DFT results

RbYSSe (R3m, rhombohedral) / LDA / volume: 27.0 Å³/atom
HfAu4Al3 (P4/mmm, tetragonal) / HSE06 (remark: doubtful: it includes the strain energy of another functional's geometry) / formation energy: -0.39 eV/atom
Ti6PdPt (Pm-3, cubic) / r2SCAN / lattice constant a: 5.032 Å / density: 7.673 g/cm³ / mean distance to the nearest neighbour: 2.573 Å / shortest distance from Pt to its first shell of neighbours: 2.808 Å / longest distance from Pt to its first shell of neighbours: 2.808 Å
KNbS3 (Amm2, orthorhombic) / PET-OMAD-S (machine-learned potential) / volume: 23.0 Å³/atom
In3AlAs2Sb2 (Cmm2, orthorhombic), +1% uniaxial strain along [010] / SevenNet-l3i5 (machine-learned potential) / volume: 31.3 Å³/atom
Rb6OTe2 (P-3m1, trigonal) / r2SCAN / computed band gap: 1.85 eV
LiNbOsSi (F-43m, cubic) / r2SCAN / lowest optical phonon at the zone centre (negative if imaginary): 214.1 cm⁻¹ / mean electronic relative permittivity: 21.50 / long-wavelength refractive index (mean over directions): 4.637 / birefringence (extraordinary less ordinary index): 0.000
MnSnNi10 (C2/m, monoclinic) / PBEsol / net magnetic moment: 0.59 μB/atom
PbNbNO2 (I4cm, tetragonal) / PBEsol / bulk modulus: 121 GPa
La4CuIn3 (Pmm2), +0.5% uniaxial strain along [010] / PET-OMat-S (machine-learned potential) / volume: 31.1 Å³/atom
CdHgZn2S4 (R3m, rhombohedral), -1.5% uniaxial strain along [11-20] / LDA / volume: 21.4 Å³/atom
CsBrF2 (R-3m, rhombohedral), +1.5% biaxial strain in the (0001) plane / r2SCAN / energy relative to the unstrained cell: 0.941 meV/atom / mean in-plane stress, positive in tension: 0.412 GPa
AgAlSTe (I212121) / r²SCAN-L / hole mass (harmonic mean over directions): 0.581 m_e
Tl6Si5 (R-3c, rhombohedral) / PBEsol / lowest optical phonon at the zone centre (negative if imaginary): 20.18 cm⁻¹
MoRu2Al (P4/mmm, tetragonal) / vdW-DF-C09 (remark: doubtful: it includes the strain energy of another functional's geometry) / formation energy: -0.33 eV/atom
Ba2SnF8 (C2/m, monoclinic) / PBEsol / bulk modulus: 48 GPa
Ti7Au (P4/mmm) / LAK (remark: doubtful: it includes the strain energy of another functional's geometry) / formation energy: -0.04 eV/atom
Co2HfGa (P4/mmm, tetragonal) / MACE-MPA-0 (machine-learned potential) / lowest optical phonon at the zone centre (negative if imaginary): 104.1 cm⁻¹
Ta8AlGaGe2 (P422) / HSE12s / volume: 16.7 Å³/atom
Ag2CuTaTe4 (P-42m) / r2SCAN / hole mass (harmonic mean over directions): 0.610 m_e
SrCoS2O8 (C2/m, monoclinic) / LDA+U / volume: 12.2 Å³/atom
Hf2IrAg (P4/mmm, tetragonal) / HSE06 / bulk modulus: 173 GPa
Mg2Cd3Se5 (I-4m2, tetragonal) / PBEsol+D3 / volume: 26.9 Å³/atom
Mg4NiTl (I422) / r2SCAN / computed band gap: 0.00 eV